hexagonal CdH<sub>2</sub>O<sub>2</sub>, neutral oxygen monovacancy, under -1.6% of biaxial strain in the (0001) plane (on the ordered crystal's own axes), 45-atom cell, from the pure elements | PBE+D3 (remark: doubtful: it includes the strain energy of another functional's geometry) | defect formation energy: 3.35 eV
nickel monogermanide (NiGe), (100)-cut slab, about 8 Å thick, with Si for the outermost Ge | PBE+SOC | work function: 4.60 eV
ordered In<sub>0.5</sub>Al<sub>0.25</sub>Ga<sub>0.25</sub>Te [P3m1] | r2SCAN+D3(BJ) | bulk modulus: 24 GPa
NaTl-type LiCd [Fd-3m], (111) surface, 3.8 Å film | LDA (VWN) (remark: doubtful) | density of states within about 0.2 eV of the Fermi level: 0.297 states/eV per atom
SrB6 [Pm-3m], (110) surface, 11.9 Å film | PBE (remark: doubtful: the cell isn't fully relaxed) | surface energy: 2.86 J/m2
CdPbSeTe [R3m] | PBEsol | calculated band gap: 0.00 eV
molybdenum (Mo), (110)-cut slab, about 9 Å thick, with Ta for the outermost Mo | PBE | work function: 4.77 eV
LaBa2TaO6 [C2/m], (010) surface, 12.1 Å film | PBEsol | electron affinity: 2.46 eV
AlGaO<sub>3</sub> [R-3], (0001) slab, 13.4 Å film | PBE+D4 | ionization energy: 6.72 eV
I<sub>4</sub>Mo<sub>2</sub>P<sub>4</sub>ReW [Pm] | optB88-vdW | volume: 23.8 Å³/atom
ordered InTe<sub>0.5</sub>S<sub>0.5</sub>, ultrathin sheet | LDA (remark: doubtful) | ionization energy: 5.87 eV
Ge2N2O [Cm], F substituting for O, 1 in 6 | PBEsol | substitution energy: 1.37 eV
beta-Si3N4 [P63/m], (0001) surface, 7.3 Å film | RPBE | ionization energy: 5.46 eV
ordered YSc<sub>0.5</sub>Al<sub>0.5</sub>N<sub>2</sub> [R-3m], neutral antisite aluminum on the scandium sublattice, 32-atom cell, from the pure elements | LDA | defect formation energy: 2.56 eV
AlAs<sub>6</sub>In<sub>5</sub> [P1], neutral arsenic monovacancy (site 3 of 6), 36-atom cell, from the pure elements | r2SCAN+D4 (remark: doubtful: it includes the strain energy of another functional's geometry) | defect formation energy: 3.54 eV
boron nitride (BN) [F-43m], (110) slab, 3.8 Å film | PBE | ionization energy: 6.21 eV
CrCl3, sheet | PBE+rVV10L+U | net moment: 0.75 μB/atom
ordered Sn<sub>0.5</sub>Si<sub>0.5</sub>O<sub>2</sub> [P-42<sub>1</sub>m] | HSE06@PBE | calculated smallest direct gap: 3.584 eV
NbO<sub>8</sub>TaTiV [Cm] | r2SCAN (remark: doubtful: it includes the strain energy of another functional's geometry) | energy of mixing from Nb2TiVO8 and Ta2TiVO8 in the Cm structure: 0.357 meV/atom
B1 yttrium monoantimonide | PBE | density of states within about 0.4 eV of the Fermi level: 0.162 states/eV per atom
AlAsGaN [P3m1], (11-20) slab, 5.3 Å film | PBEsol+D3 | electron affinity: 4.61 eV
beta-cesium trichlorochromate(II), (010) slab, 14.2 Å film | PBE (remark: not the ground state; doubtful: it includes the strain energy of another functional's geometry) | surface energy: 0.21 J/m2
BiBr<sub>4</sub>I<sub>2</sub>In [P1], ultrathin sheet, 3 layers | rVV10 | electron affinity: 4.78 eV
In<sub>3</sub>MgPt<sub>2</sub> [R3m], palladium substitutional on platinum (next to 5 In and 3 Mg), 1 in 8 | PBE | lattice constant a: 4.549 Å | lattice constant c: 22.24 Å | mean distance from the doped site to its 8 nearest neighbours: 2.779 Å | change in volume per atom: 0.049 %
antimony tritelluride (Sb<sub>2</sub>Te<sub>3</sub>) [R-3m], ultrathin sheet, 2 layers | HSE06+D3(BJ) | calculated smallest direct gap: 0.599 eV
ferric oxychloride (FeOCl) [Pmmn], ultrathin sheet, 3 layers | optB88-vdW (remark: not the ground state) | density of states within about 0.2 eV of the Fermi level: 0.854 states/eV per atom | spin polarisation near the Fermi level: -47.06 % | largest spin moment on one atom: 3.829 μB
SrAg2 [Imma], La substituting for Sr, 12.5% La | r2SCAN | density of states within about 0.4 eV of the Fermi level: 0.435 states/eV per atom
ordered Hf<sub>0.5</sub>Zr<sub>0.5</sub>Si [Pmc2<sub>1</sub>] | PET-MAD-S 1.6 (machine-learned potential) (remark: without LO-TO splitting) | top optical phonon: 402 cm-1
Ca2Mg3In [R-3m], Sn substituting for Mg, 1 in 12 | PBEsol | lattice constant a: 6.039 Å | lattice constant c: 15.05 Å | mean distance from the doped site to its 6 nearest neighbours: 3.067 Å | change in volume per atom: -0.762 %
NbMoSe4 [Cm], sheet, 2 layers | LDA | work function: 5.80 eV
tungsten(IV) selenide (WSe<sub>2</sub>), arsenic substitutional on selenium in a sheet, 1 in 24 | PBE (remark: doubtful: the k-mesh, or the interpolation on it, may be too coarse) | work function: 5.14 eV
niobium monophosphide (NbP) [I4<sub>1</sub>md], neutral lithium interstitial defect, 36-atom cell, P-rich | r2SCAN+D3(BJ)-ATM | defect formation energy: 0.78 eV